Computed values

PBE predicts that S(N) (next to 6 Ti) in NbTi₂N₃ (space group P3̄m1) (1 of 12 replaced) has a substitutional energy of 2.3 eV.
r2SCAN gives Al(Sn) (next to 4 Sn) in Sn₂Si (space group Imma) (1 of 20 replaced) a substitutional energy of 0.1 eV.